Calculated properties

Within PBEsol with the coupling to phonons, TiWC2 (R-3m, #166) is found to have an electronic specific heat coefficient γ of 5.05 mJ/(mol K²).
Within PBEsol with the coupling to phonons, Cu2ZrGa (Fm-3m) is found to have an electronic specific heat coefficient γ of 4.28 mJ/(mol K²).
Within PBEsol with the coupling to phonons, CaYTl2 (Fm-3m, #225) is found to have an electronic specific heat coefficient γ of 8.32 mJ/(mol K²).
LaCuSn3 (I4mm, #107) was studied in PBEsol with the coupling to phonons, where its electronic specific heat coefficient γ equals 9.38 mJ/(mol K²).
Within PBEsol with the coupling to phonons, NaInSn6 (Fm-3m, #225) is found to have an electronic specific heat coefficient γ of 22.88 mJ/(mol K²).
Within PBEsol with the coupling to phonons, Nb2ReOs (Fm-3m, #225) is found to have an electronic specific heat coefficient γ of 15.23 mJ/(mol K²).
Within PBEsol with the coupling to phonons, Mg4Rh2H11 (P4mm) is found to have an electronic specific heat coefficient γ of 8.23 mJ/(mol K²).
NaCdPb (P4/nmm, #129) was studied in PBEsol with the coupling to phonons, where its electronic specific heat coefficient γ equals 3.19 mJ/(mol K²).
Within PBEsol with the coupling to phonons, Ti2TaIn (P4/mmm, #123) is found to have an electronic specific heat coefficient γ of 12.56 mJ/(mol K²).
SrPtN (P42/mmc, #131) was studied in PBEsol with the coupling to phonons, where its electronic specific heat coefficient γ equals 2.25 mJ/(mol K²).
BaC (C2/m) was studied in PBEsol with the coupling to phonons, where its electronic specific heat coefficient γ equals 3.64 mJ/(mol K²).
Within PBEsol with the coupling to phonons, Tc2Be (I4/mcm) is found to have an electronic specific heat coefficient γ of 5.74 mJ/(mol K²).